* Li2GaBTe4 in I-4, no. 82: PBEsol harmonic mean of the directional hole effective masses 0.327 m_e, G_VRH 14.94 GPa, E_VRH 39.22 GPa, C11 52.81 GPa, C12 20.52 GPa
* LiHfIrSi in F-43m, no. 216: PBEsol harmonic mean of the directional hole effective masses 0.676 m_e, G_VRH 83.81 GPa, E_VRH 217.3 GPa, C11 249.6 GPa, C12 142.0 GPa